## single gas-phase pair of neutral Mn atoms, collision: head-on, energy: CM frame, electronic state: lowest found
scalar-relativistic MP2 results
remark: not checked against measurements; far from CCSD(T), as second order isn't enough
distance of closest approach (at 10 eV): 1.160 Å
distance of closest approach (at 30 eV): 1.060 Å

## gas-phase ion-pair dissociation e⁻ + GeOF$_2$ → GeOF⁺ + F⁻ + e⁻
ωB97M-V//ωB97X-D3(BJ) results
remark: not checked against measurements
thermochemical threshold energy at 0 K: 11.45 eV

## am-InGaZnO$_4$, Ga atom (bonded to 4 O; 3.63 Å from the defect) at an O vacancy (charge 0; the missing O was bonded to 1 Ga and 3 Zn; nearest metals Ga at 1.5 Å, Zn at 1.5 Å, Zn at 2.6 Å, Zn at 2.7 Å and Ga at 3.6 Å)
DFT (r2SCAN) results
remark: not checked against measurements; a learned potential made the glass; with the core hole its sign may differ
initial-state Ga 1s binding-energy shift (relative to its element's mean in the defect-free film): 0.24 eV
initial-state Ga 1s binding-energy shift (relative to the same atom without the defect): 0.09 eV

## the reaction SiH3CH3* → SiH2CH3* + H* on Si-terminated CoSi2(111)
harmonic transition-state theory on optB88-vdW//rev-vdW-DF2 results
remark: the same calculation in rev-vdW-DF2 missed its lab check on barriers
log10 of the forward rate constant in s⁻¹ (200 °C): 6.9
log10 of the forward rate constant in s⁻¹ (300 °C): 7.8
log10 of the forward rate constant in s⁻¹ (400 °C): 8.3
log10 of the backward rate constant in s⁻¹ (300 °C, per site at unit coverages): 2.0
log10 of the reaction probability per collision from the gas (300 °C): -4.2

## SiCl$_3$OCH(CH$_3$)$_2$(ads) → SiCl$_2$OCH(CH$_3$)$_2$(ads) + Cl(ads) on C54-TiSi$_2$(131) (Si/Ti termination, a < b < c)
harmonic transition-state theory on rev-vdW-DF2 results
remark: this method missed its lab check on barriers
log10 of the forward rate constant in s⁻¹ (200 °C): 11.6
log10 of the forward rate constant in s⁻¹ (300 °C): 11.8
log10 of the forward rate constant in s⁻¹ (400 °C): 11.9
log10 of the backward rate constant in s⁻¹ (300 °C, per site at unit coverages): -9.8
log10 of the reaction probability per collision from the gas (300 °C): 0.0

## initially clean anatase TiO$_2$(101) after substitution of 1.7 O atoms per nm², each by 2 Cl, periodic surface cell, 1.16 nm² in area
r2SCAN+rVV10 results
shift of the vacuum level from the unmodified surface (against the potential deep in the slab): 0.83 eV

## methylated amorphous SiO2 (a model of SiOCH), with 2.8 Si-CH3 and 1.4 OH per nm², (ethylcyclopentadienyl)(pyrrolyl)ruthenium adsorbed on a full inhibitor layer of acetic acid (bound by AcOH + OH* → C2H3O2* + H2O; 0.7 per nm²), 1.45 nm² cell
optB88-vdW//r2SCAN+rVV10 results
remark: not checked against measurements; one patch of a glass that a learned potential made; the slab may have a lower form
molecular adsorption energy (negative if bound): -0.86 eV

## molybdenum–technetium neutral-atom pair in isolation, lowest-energy spin-unrestricted solution found
scalar-relativistic PBE0 results
remark: unlike r2SCAN's
net number of unpaired spins (0.45 Å apart): 1

## third transition state in the aqueous cleavage of the Si-Si bond of SiH(OH)-SiH2 in the ring SiH(OH)(SiH2)3 (a cluster model of amorphous silicon) by F⁻, 3 further explicit waters, etchant at 1 mol/L, associative path; at this point: H transfer
B3LYP-D4/C-PCM results
Si-Si distance (bond to the leaving group): 3.900 Å
magnitude of the imaginary frequency: 1045 cm-1

## BCl3 adsorbed on bare Ru(0001), coverage 0.99 per nm², intact
rev-vdW-DF2 results
remark: at best metastable, as a reacted form is lower in r2SCAN+rVV10
shortest bond from adsorbate Cl to surface Ru: 2.45 Å

## hydroxylated monoclinic HfO$_2$(-111) surface (2.3 terminal OH/nm², 2.3 bridging OH/nm²), surface O atom (bonded to 3 Hf, and to Hf of the adsorbate; 1.3 Å below the adsorbate-free surface's top heavy atom) beside intact adsorbed HfBr4, 0.76 nm⁻² coverage
r2SCAN+rVV10 results
remark: at best metastable, as a reacted form is lower; a bond of the surface opens
shortest bond length O-Hf: 2.25 Å
longest bond length O-Hf: 2.27 Å
bond length O-Hf (to the adsorbate): 2.21 Å

## cyclic adsorbate cyclo[CH(O)CH$_2$CHCHCHCH$_2$CH$_2$CH] on a Cu(111) slab
rev-vdW-DF2 results
net Bader charge on the adsorbate: -0.98 e
work function change on adsorption (one adsorbate per 0.9 nm²): -0.93 eV
highest harmonic wavenumber of the adsorbate: 3006 cm-1

## the gas-phase dissociation NC4H8 → C4H7N (SMILES C1=NCCC1) + H, parent molecule: the neutral radical of the pyrrolidino ligand
r2SCAN-D4//ωB97X-D3(BJ) results
remark: not checked against measurements
bond dissociation energy at 0 K: 1.46 eV

## Pt adatom on Ag(111)
r2SCAN+rVV10 results
remark: this method missed its lab check on metal adatoms
adsorption energy from the free atom (negative if bound): -4.042 eV

## gaseous SeCl(NHMe), name: chloro(methylamido)selenium
B2GP-PLYP-D3(BJ)//ωB97X-D3(BJ) results
remark: not checked against measurements
vertical ionization energy: 8.87 eV
adiabatic ionization energy: 8.39 eV
adiabatic electron affinity (the anion is in loosely held pieces): 1.86 eV
anion vertical detachment energy (the anion is in loosely held pieces): 4.15 eV

## neon–copper neutral-atom pair in isolation, lowest-energy state found, with respect to the isolated atoms
scalar-relativistic MP2 results
remark: not checked against measurements
interaction energy (1.8 Å apart): 1.200 eV
interaction energy (2 Å apart): 0.654 eV
interaction energy (2.2 Å apart): 0.376 eV
interaction energy (2.4 Å apart): 0.217 eV
interaction energy (2.6 Å apart): 0.123 eV

## (110) face of bare tungsten, ordered monolayer of the thiol C7H8S (R-SH → RS* + ½ H2, R = benzyl), coverage 3.54 molecules nm⁻², 1 per surface cell
BEEF-vdW on rev-vdW-DF2 geometries results
remark: this kind of calculation missed its lab check; such changes were mostly too negative
change in work function on coating: -1.55 eV

## gas-phase dissociative electron attachment e⁻ + GaH3(py) → GaH2(py)⁻ + H, py: pyridine
r2SCAN-D4//ωB97X-D3(BJ) results
remark: not checked against measurements; a ground state's spin is unsure
thermochemical threshold energy at 0 K: 2.52 eV

## zinc-blende SiGe (space group F-43m), vacancy of Si next to interstitial F, an ordered alloy, net spin 1 μB at charge 0 and 2 μB at charge -1
hybrid DFT (HSE06) results
remark: the same atoms are lower as another defect; the spin is unsure
mass-weighted displacement ΔQ between the charge states (0/-1): 3.00 amu^½ Å
largest displacement of an atom between the charge states (0/-1): 0.15 Å

## Zn (space group P63/mmc), cleavage on the (0001) plane, cut between atomic planes 2.46 Å apart
DFT (r2SCAN) results
rigid separation energy (at a rigid opening of 1.4 Å): 0.467 J/m²
rigid separation energy (at a rigid opening of 1.9 Å): 0.582 J/m²
rigid separation energy (at a rigid opening of 2.6 Å): 0.672 J/m²
rigid separation energy (at a rigid opening of 3.6 Å): 0.714 J/m²
rigid separation energy (rigidly separated, far apart): 0.720 J/m²

## a shorted capacitor of polar (Pca21) Hf0.5Zr0.5O2 (001) between TaN(001) electrodes, 8 cation planes thick, ordered alloy, rock-salt TaN strained to fit the film, abrupt single-domain model, polarization counted from cubic fluorite
r2SCAN+rVV10 results
remark: not checked against measurements; the electrode is strained by up to 6.9%
out-of-plane electric field in the film (negative if it opposes the polarization): -2.0 MV/cm

## t-ZrO$_2$ (101) slab in vacuum (P42/nmc, 5 cation layers), indexed using lattice parameters 3.6, 3.6 and 5.2 Å, applied biaxial strain of +1.5%, nothing adsorbed
r2SCAN+rVV10 results
remark: the same calculation in HSE06 missed its lab check; it may have no barrier to the lower form; only metastable; the k-mesh can miss a band edge
ionisation energy (from the bulk band edge, mean of both faces): 7.47 eV

## non-crystalline In-Zn oxide of metal composition In:Zn = 1:2, O atom (neighbours Zn at 2.04 Å (which has 4 O), In at 2.13 Å (4 O), In at 2.22 Å (6 O), In at 2.31 Å (6 O); 2.98 Å from the defect) at an O vacancy (charge +1; the missing O was bonded to 4 In; nearest metals In at 1.9 Å, In at 2.1 Å, In at 2.5 Å, Zn at 2.9 Å and In at 2.9 Å)
DFT (r2SCAN) results
remark: not checked against measurements; a learned potential made the glass; it may ionize in a larger cell; this form is never the stable one in HSE06
isotropic ¹⁷O hyperfine coupling: -61.2 MHz
principal ¹⁷O hyperfine value (smallest in size): -48.2 MHz
principal ¹⁷O hyperfine value (middle in size): -48.7 MHz
principal ¹⁷O hyperfine value (largest in size): -86.6 MHz

## 1H-MoS$_2$ monolayer, free-standing, with two side-by-side S vacancies in the upper S plane and one Zn atom, at its adsorption site for approach from above, sheet supercell of 79 atoms
r2SCAN+rVV10 results
highest filled level relative to the vacuum (on the atom's side): -5.49 eV
lowest empty level relative to the vacuum (on the atom's side): -4.90 eV